1. NaClF2 (R-3m): DFT (PBE) volume per atom 18 Å³ per atom